Task: estimate the r²SCAN with HSE06 band edges result for C on N's site in antiperovskite Ca3BiN (Pm-3m) (in the growth that favours it most).
Answer: formation energy with Fermi level at valence band top (charge +1) 1.01 eV

Q: What does r²SCAN+U give for chromium orthovanadate (C2/m, No. 12)?
A: The elastic constant (C46) is -2.2 GPa.

Task: estimate the r²SCAN+rVV10 result for ZnSiO$_3$(100) (C2/c) on a ZrS$_3$(001) (P2$_1$/m) substrate.
Answer: work of separation 0.33 J/m²

Task: estimate the HSE06 + SOC result for mobile electrons in triclinic tin(II) pyrophosphate.
Answer: Seebeck coefficient at 300 K (doping 1e+21 per cm³) 4 μV/K

Task: estimate the r2SCAN result for NaSr2AmTi4O12 (P-42m).
Answer: quadrupole coupling size (Ti) 9.56 MHz and highest NQR line (Ti) 1.99 MHz

Task: estimate the r²SCAN + SOC result for holes in Bi2Se2S (R-3m) (remark: The undoped crystal's own electrons and holes change the coefficient by 10 μV/K or more up to 10¹⁸ per cm³ at 300 K, up to 10¹⁹ at 600 K and up to 10²⁰ at 900 K, and the second set's often at heavier doping and lower temperature too. Those values, of which some even have their sign reversed, hang on the gap, and on giving electrons and holes the same relaxation time. r2SCAN usually makes a gap too narrow. HSE06 gives these bands a gap of 0.13 eV).
Answer: Seebeck coefficient at 600 K (doping 1e+18 per cm³) -10 μV/K

Q: What does DD-RSH-CAM give for niobium replacing titanium in Ti$_3$Ba$_4$O$_{10}$ (Fmm2, No. 42) (Wyckoff site 4a, x = 0, y = 0, z = 0.49) (remark: further charges may be stable)?
A: The transition level below conduction band (+1/0) is 0.80 eV.

Task: estimate the r2SCAN result for NiPdTe (Pnma).
Answer: width of hyperbolic range 0.00 eV

Q: What does r²SCAN+rVV10 give for Fd-3m C(110) on F-43m BP(110)?
A: The work of separation is 3.14 J/m² and the interface dipole is 0.00 eV.

Q: What does r2SCAN give for ZnPtCo$_2$Sc$_4$ (R$\bar{3}$m, No. 166)?
A: The field gradient Vzz (Pt) is -2.75 ×10²¹ V/m² and the field gradient's asymmetry (Pt) is 0.47.

Q: What does r²SCAN + SOC give for Ca3CrN4 (Pnma)?
A: The undoped Seebeck coefficient (a, 900 K) is 13 μV/K.

Task: estimate the HSE06 + SOC result for alpha-zirconium nitride iodide (Pmmn, No. 59).
Answer: undoped carriers of each sign (900 K) 2.2e+14 per cm³